Computed values

Crystal & Case & Method & Remark & Result \\
\hline
polar orthorhombic (Pca21) ZrO2 with Sc on 6.25% of the cation sites and W on 3.12% of the cation sites & stress-free, one quasi-random Zr29Sc2WO64 cell, single domain, axis 1 the long one and 3 along the polarization as counted from fluorite & r2SCAN meta-GGA & not checked against measurements & elastic constant C11 319 GPa; elastic constant C22 374 GPa; elastic constant C33 370 GPa; elastic constant C23 119 GPa; elastic constant C13 87 GPa; elastic constant C12 119 GPa \\
polar orthorhombic (Pca21) Hf0.5Zr0.5O2 with Al on 6.25% of the cation sites and F on 3.12% of the anion sites & stress-free, one quasi-random Hf15Zr15Al2O62F2 cell, single domain, axis 1 the long one and 3 along the polarization as counted from fluorite & DFT-LDA & not checked against measurements & elastic constant C11 372 GPa; elastic constant C22 393 GPa; elastic constant C33 387 GPa; elastic constant C23 136 GPa; elastic constant C13 116 GPa; elastic constant C12 148 GPa \\
Na and B co-doped wurtzite ZnO (25% and 25% of cation sites, respectively) & fully relaxed, single Zn$_{24}$Na$_{12}$B$_{12}$O$_{48}$ SQS, single domain & DFT-LDA & not checked against measurements & elastic constant C11 136 GPa; elastic constant C12 80 GPa; elastic constant C13 67 GPa; elastic constant C33 117 GPa; elastic constant C44 27 GPa \\
B4 GaN with 2.08% P occupancy of the anion site & Ga$_{48}$PN$_{47}$ supercell, cell relaxed to zero stress, no domain walls & r2SCAN meta-GGA & not checked against measurements & elastic constant C11 354 GPa; elastic constant C12 129 GPa; elastic constant C13 92 GPa; elastic constant C33 391 GPa; elastic constant C44 96 GPa \\
polar o-Hf$_{0.5}$Zr$_{0.5}$O$_2$ with 12.5% of the cations replaced by Ho and 3.12% of the O sites left vacant as compensation & zero external stress, one Hf$_{14}$Zr$_{14}$Ho$_4$O$_{62}$ SQS supercell, one domain, index 1 for the long axis and 3 for the polar axis, pointing along P relative to fluorite & GGA-PBEsol & not checked against measurements & elastic constant C11 322 GPa; elastic constant C22 368 GPa; elastic constant C33 371 GPa; elastic constant C23 130 GPa; elastic constant C13 115 GPa; elastic constant C12 141 GPa \\
polar o-Hf$_{0.75}$Zr$_{0.25}$O$_2$ with 12.5% of the cations replaced by Gd and 3.12% of the O sites left vacant as compensation & zero external stress, one Hf$_{21}$Zr$_7$Gd$_4$O$_{62}$ SQS supercell, one domain, index 1 for the long axis and 3 for the polar axis, pointing along P relative to fluorite & GGA-PBEsol & not checked against measurements & elastic constant C11 322 GPa; elastic constant C22 363 GPa; elastic constant C33 366 GPa; elastic constant C23 129 GPa; elastic constant C13 114 GPa; elastic constant C12 141 GPa \\
Pca2₁ HfO$_2$ with Ba on 3.12% and Ta on 6.25% of the cation sites & zero external stress, one Hf$_{29}$Ta$_2$BaO$_{64}$ SQS supercell, one domain, index 1 for the long axis and 3 for the polar axis, pointing along P relative to fluorite & HSE06 hybrid DFT & not checked against measurements & elastic constant C11 338 GPa; elastic constant C22 398 GPa; elastic constant C33 383 GPa; elastic constant C23 130 GPa; elastic constant C13 95 GPa; elastic constant C12 133 GPa \\
Pca2₁ HfO$_2$ with Sc on 6.25% and V on 6.25% of the cation sites & zero external stress, one Hf$_{28}$Sc$_2$V$_2$O$_{64}$ SQS supercell, one domain, index 1 for the long axis and 3 for the polar axis, pointing along P relative to fluorite & r²SCAN+rVV10 & not checked against measurements & elastic constant C11 244 GPa; elastic constant C22 363 GPa; elastic constant C33 371 GPa; elastic constant C23 107 GPa; elastic constant C13 59 GPa; elastic constant C12 80 GPa \\
ZnS (wurtzite), Mg content 16.7% of cation sites & fully relaxed, single Zn$_{40}$Mg$_8$S$_{48}$ SQS, single domain & r2SCAN meta-GGA & not checked against measurements & elastic constant C11 119 GPa; elastic constant C12 57 GPa; elastic constant C13 45 GPa; elastic constant C33 138 GPa; elastic constant C44 27 GPa \\
Sr and Zr co-doped wurtzite GaN (8.33% and 8.33% of cation sites, respectively) & fully relaxed, single Ga$_{40}$Sr$_4$Zr$_4$N$_{48}$ SQS, single domain & r²SCAN+rVV10 & not checked against measurements & elastic constant C11 285 GPa; elastic constant C12 130 GPa; elastic constant C13 105 GPa; elastic constant C33 294 GPa; elastic constant C44 76 GPa \\
Pca2₁ Hf$_{0.5}$Zr$_{0.5}$O$_2$ with Mg on 6.25% and Nb on 12.5% of the cation sites & zero external stress, one Hf$_{13}$Zr$_{13}$Nb$_4$Mg$_2$O$_{64}$ SQS supercell, one domain, index 1 for the long axis and 3 for the polar axis, pointing along P relative to fluorite & GGA-PBEsol & not checked against measurements & elastic constant C11 338 GPa; elastic constant C22 365 GPa; elastic constant C33 361 GPa; elastic constant C23 120 GPa; elastic constant C13 97 GPa; elastic constant C12 131 GPa \\
GaN (wurtzite), Nd content 33.3% of cation sites & fully relaxed, single Ga$_{32}$Nd$_{16}$N$_{48}$ SQS, single domain & r2SCAN meta-GGA & not checked against measurements & elastic constant C11 200 GPa; elastic constant C12 109 GPa; elastic constant C13 106 GPa; elastic constant C33 222 GPa; elastic constant C44 47 GPa \\